Computed values

| compound | space group | functional | formation energy [eV/atom] |
|---|---|---|---|
| HfSi3Se8 | C2/m | r2SCAN | -0.41 |